Au1 In1 S2 (space group P42/m); HSE06; theoretical smallest direct gap 4.186 eV; hole mass (harmonic mean over directions) 1.482 m_e